{"compound": "tetragonal MgNb2Ni3", "space_group": "P4/mmm", "system": "under biaxial strain of +0.8% in the (001) plane", "method": "DFT (r2SCAN)", "atomic volume [Å^3/atom]": 14.0}